Calculated properties

dissociation of adsorbed CO₂ into CO* and O* on Si-terminated NiSi₂(111) was studied in harmonic transition-state theory on optB88-vdW//rev-vdW-DF2 (remark: the same calculation in rev-vdW-DF2 missed its lab check on barriers), where its 200 °C forward rate constant, log10(k/s⁻¹) equals 8.4, its 300 °C forward rate constant, log10(k/s⁻¹) equals 9.5, its 400 °C forward rate constant, log10(k/s⁻¹) equals 10.2, its lg(k_rev/s⁻¹) at 300 °C, site-normalised, unit coverages equals 11.7 and its log₁₀ of the surface reaction probability per collision from the gas phase at 300 °C equals -4.9.
Within r2SCAN + defect scattering theory, off-center Cl on Si's site in LaSi2 (I41/amd) (remark: not checked against measurements) is found to have a Δρ0,avg/c in the dilute limit of 27.8 μΩ cm per at.%, a specific residual resistivity along the a axis (dilute limit) of 27.8 μΩ cm per at.% and a c-axis residual resistivity per atomic percent in the dilute limit of 27.8 μΩ cm per at.%.